crystal	method	remark	result
gas-phase reaction Hf(NH2)4 → Hf(NH2)3 + NH2	CCSD(T)//PBE0-D3(BJ)	not checked against measurements	bond dissociation enthalpy (BDE) at 298 K 439.9 kJ/mol
the reaction CH3C(C)OH* → CH2C(C)OH* + H* on Ir(211)	harmonic transition-state theory on r2SCAN+rVV10//rev-vdW-DF2	the same calculation in rev-vdW-DF2 missed its lab check on barriers	log10 k_fwd (s⁻¹) at 200 °C 7.7; log10 k_fwd (s⁻¹) at 300 °C 8.4; log10 k_fwd (s⁻¹) at 400 °C 9.0; log10 of the site-normalized backward rate constant in s⁻¹ at unit coverages, 300 °C 2.2